DFT results

## CrMo2O6 in P2_1/c
r²SCAN+U results
volume per atom: 11 Å³/atom

## ZrFe2Cu in R3m
DFT-r2SCAN results
volume per atom: 14 Å³/atom

## FrAcPo2 in P63/mmc
r²SCAN+rVV10 results
volume per atom: 49 Å³/atom

## MgMnTa2Se6 in R3
r²SCAN+rVV10 results
volume per atom: 22 Å³/atom